HfO2, tetragonal, S.G. P42/nmc, cation sites 3.12% Ba and 3.12% Mo, σ = 0, single SQS configuration, Hf30BaMoO64
functional: DFT (r2SCAN)
remark: not checked against measurements
pseudocubic lattice parameter, shortest axis: 5.091 Å
middle pseudocubic lattice parameter: 5.098 Å
maximum pseudocubic lattice parameter: 5.255 Å